{"formula": "H/Si(111) at a coverage of one H on every top-layer Si atom", "case": "etch step (*Si)GeCl3 → *SiCl + GeCl2(g) (GeCl2 leaving), A_cell = 1.15 nm²", "xc": "transition-state theory on HSE06-D3(BJ)//r2SCAN+rVV10", "remark": "r2SCAN+rVV10 missed its lab check on barriers", "log10 of the first-order rate constant (s⁻¹) for crossing the reaction barrier at 25 °C": -8.2, "log10 of the first-order rate constant (s⁻¹) for crossing the reaction barrier at 250 °C": 1.0, "log10 of the first-order rate constant (s⁻¹) for crossing the reaction barrier at 600 °C": 5.9}
{"formula": "otherwise hydrogen-terminated Si(110) surface", "case": "reaction CH3* + H* → CH4(g) (recombinative desorption) at two top atoms that surface each other across a trough (Si-CH3 and Ge-H), A_cell = 1.25 nm²", "xc": "transition-state theory on RPBE//r2SCAN+rVV10", "remark": "r2SCAN+rVV10 missed its lab check on barriers", "log10 of the rate constant of crossing the barrier in s⁻¹ (from the start of the path, 400 °C)": -5.3, "log10 of the rate constant of crossing the barrier in s⁻¹ (from the start of the path, 600 °C)": -1.0, "log10 of the rate constant of crossing the barrier in s⁻¹ (from the start of the path, 800 °C)": 1.6, "log10 of the rate constant of crossing the barrier in s⁻¹ (from the start of the path, 1000 °C)": 3.4}
{"formula": "hydroxylated (101) surface of α-cristobalite SiO2, 4.9 OH nm⁻², all single silanols", "case": "reaction O-GaMe2* + H2O → O-GaMe(OH)* + CH4 (co-reactant's ligand exchange; following O-H* + GaMe3 → O-GaMe2* + CH4; the grafted Ga is bonded to one O and one OH of the surface), in-plane supercell area 1.63 nm²", "xc": "transition-state theory on r2SCAN+rVV10", "remark": "this method missed its lab check on barriers", "log10 of the surface reaction rate constant in s⁻¹, starting from the adsorbed state, at 400 °C": 3.9}